Computed values

According to r2SCAN+D4, rhombohedral ZnIn2S4 has a formation energy per atom of -0.81 eV/atom.
According to PBE, SnGeSi4O12 [C2] has a formation energy per atom of -2.34 eV/atom.